In2Ti6ON in #225
functional: HSEsol
calculated electronic band gap: 0.0 eV

Ni2Ti in #227, +1.6% [001] uniaxial strain
functional: optB86b-vdW
remark: without LO-TO splitting
highest-frequency Γ mode without LO–TO splitting: 408 1/cm

Ga2PAs in #11
functional: LDA
formation energy per atom: -0.2 eV atom⁻¹

TiSc2B6 in #191
functional: HSE06
calculated electronic band gap: 0.0 eV

Zn3Ge3P3Sb2As in #8
functional: r²SCAN
ρ: 4.922 g/cm3
nearest-neighbor distance averaged over all atoms: 2.382 angstrom
lattice parameter a: 6.957 angstrom
b-axis length: 12.06 angstrom
cell parameter along the c axis: 7.032 angstrom
∠(a, c) of the conventional cell: 109.2 deg

Ga3InAs2SbP in #6
functional: r²SCAN
formation energy per atom: -0.3 eV atom⁻¹

Mg9InAl2 in P4/mmm
functional: r²SCAN
calculated electronic band gap: 0.0 eV

PdLi2F3Cl in #38
functional: r2SCAN+D3(BJ)-ATM
remark: without LO-TO splitting
highest-frequency Γ mode without LO–TO splitting: 518 1/cm